DFT results

At the r²SCAN+rVV10 level, Ge2S3Se (space group Pm) (-2% biaxial strain in the (100) plane) shows a longest distance from Ge to its first shell of neighbours of 2.498 Å and a strain normal to the (100) plane of 1.250 %.
At the r²SCAN level, Sn3SiGe4 (space group Cm) (at 1.5 GPa) shows a longest distance from Ge to its first shell of neighbours of 2.636 Å and a change in volume of -2.447 %.
According to r²SCAN, SiGe (space group Fmmm, orthorhombic) (at p = 2 GPa) has a longest distance from Ge to its first shell of neighbours of 2.408 Å and a change in volume of -2.419 %.
At the r²SCAN level, HgCu$_{2}$GeTe$_{2}$SSe (space group Cm, monoclinic) (under uniaxial strain of +2.4% in the [001] direction) shows a longest distance from Ge to its first shell of neighbours of 2.612 Å and a mean transverse strain of -0.725 %.